First-principles data

We ran PBEsol ΔSCF on r²SCAN+rVV10 geometries on a surface Ga atom (bonded to 3 O, and to Cl of the adsorbate; 0.1 Å below the adsorbate-free surface's top heavy atom; Ga-O 1.81 to 1.87 Å, Ga-adsorbate Cl 2.31 Å) beside reacted SiMe3Cl (split into C3H9Si (on O) and Cl (on Ga)) on beta-Ga2O3 (010) (clean surface) (θ = 0.73 nm⁻²) (remark: its lab check passed, but had no case like this; the surface is metastable, as it has a lower form; other products may be lower) and found that its Ga 2p3/2 BE shift from the substrate signal is 0.86 eV.

When a surface Ga atom (bonded to 3 N, and to O of the adsorbate; level with the adsorbate-free surface's top heavy atom) beside intact adsorbed AlMe2(OiPr) on GaN(10-10) (clean surface) (θ = 1.01 nm⁻²) is calculated with r²SCAN ΔSCF on r²SCAN+rVV10 geometries (remark: its lab check passed, but had no case like this; at best metastable, as a reacted form is lower), the Ga 2p3/2 BE shift from the substrate signal is 0.16 eV, the Ga 2p3/2 CLS in the initial-state approximation, relative to the substrate peak is -0.09 eV and the final-state contribution to the Ga 2p3/2 core-level shift relative to the substrate peak is 0.25 eV.